Simulation summary

At the PBEsol on HSE06 geometries level, Mg on Zn's site next to a vacancy of Zn in wurtzite ZnO (space group P63mc) (charge 0, spin 1, about C1 symmetry, nucleus: Zn with 4 O at 1.94 to 2.00 Å, 3.97 Å from the atom with the most spin) (remark: the isotropic part lacks core polarization) shows an isotropic hyperfine coupling constant of ⁶⁷Zn of -7.78 MHz and a b(⁶⁷Zn) (hyperfine convention A∥ = a + 2b) of -1.07 MHz.

According to PBEsol on HSE06 geometries, a Zn–Zn defect pair (Zn_Ga–Zn_Ga) in ZnGaInO4 (space group P2/m, No. 10) (Ga and Zn ordered in rows, charge -1, spin 1/2, about Cs symmetry, nucleus: Zn with 4 O at 1.94 to 2.00 Å, 2.46 Å from the atom with the most spin) (remark: the isotropic part lacks core polarization) has an isotropic hyperfine coupling constant of ⁶⁷Zn of -16.8 MHz and a b(⁶⁷Zn) (hyperfine convention A∥ = a + 2b) of 6.03 MHz.